MACE-MPA-0 (machine-learned potential) run on BaSr2Sn3O9 (space group P-3m1) finished: incompressibility = 137 GPa
SevenNet-0 (machine-learned potential) run on ordered MgCdSn₀.₅Si₀.₅O₄ (space group Imm2, #44) finished: incompressibility = 130 GPa
MACE-MPA-0 (machine-learned potential) run on Re₂YSiB (space group Cmcm, #63) finished: incompressibility = 172 GPa
MACE-MPA-0 (machine-learned potential) run on CuCoTi₂Sb₂ (space group R3m, #160) finished: incompressibility = 121 GPa